First-principles data

We ran harmonic transition-state theory on r²SCAN+rVV10//rev-vdW-DF2 on the reaction CH3* + O* → CH2* + OH* on Ru(10-15) (remark: the same calculation in rev-vdW-DF2 missed its lab check on barriers) and found that its log10 of the forward rate coefficient in s⁻¹ per surface site at 200 °C, for unit coverages of the reactants is -2.3, its log10 of the forward rate coefficient in s⁻¹ per surface site at 300 °C, for unit coverages of the reactants is 0.3, its log10 of the forward rate coefficient in s⁻¹ per surface site at 400 °C, for unit coverages of the reactants is 2.1 and its log₁₀(k_−1/s⁻¹), reverse step, per site with θ = 1 for each reacting adsorbate, T = 300 °C is 2.3.